r2SCAN run on HfPd [Cmcm] finished: partial DOS of Hf 5d states at EF per eV and Hf atom = 0.76, partial DOS of Pd 4d states at EF per eV and Pd atom = 0.11